Simulation summary

1. gas-phase dissociative ionization e⁻ + EtCOMe → CH3C(O)CH2 + CH3⁺ + 2 e⁻, parent molecule: 2-butanone: CCSD(T)//ωB97X-D3(BJ) thermochemical reaction threshold ΔE(0 K) 13.39 eV
2. 1H-WS2 monolayer, free-standing, with two side-by-side S vacancies in the upper S plane and one V atom, transition state for permeation through the layer: r2SCAN+rVV10 h above the central plane of the sheet 0.07 Å, atoms-in-molecules (AIM) charge on V 1.01 e, Hirshfeld-partitioned spin magnetization on V 0.26 Bohr magnetons, net spin magnetization 1 Bohr magnetons, d_min(V–S) 2.31 Å, d_min(V–W) 2.35 Å
3. methylated a-SiO2 representing SiOCH, with surface densities of 2.8 nm⁻² for Si-CH3 and 1.4 nm⁻² for OH, reaction [CHO2]* + Ru(tmm)(CO)3 → [CHO2]Ru(tmm)(CO)2* + CO (Ru(tmm)(CO)3 = tricarbonyl(trimethylenemethane)ruthenium) at a full inhibitor layer of HCOOH (bound by HCOOH + OH* → CHO2* + H2O; 1.4 per nm²), 1.45 nm² surface unit cell: optB88-vdW//r2SCAN+rVV10 (remark: not checked against measurements; an unconfirmed saddle; one patch of a glass that a learned potential made; the slab may have a lower form) energy of the transition state with respect to the separated reactants 1.19 eV, barrier height measured from the adsorbed state 1.84 eV
4. amorphous In-Ga-Zn oxide (In:Ga:Zn = 3:1:1), O atom (bonded to 2 In and 2 Ga at 1.86 to 2.31 Å), defect-free, quenched sample 4: r2SCAN meta-GGA (remark: such values missed their lab check; a learned potential made the glass) electric quadrupole coupling constant C_Q of the O-17 nucleus -2.40 MHz, asymmetry parameter of the nuclear quadrupole interaction 0.87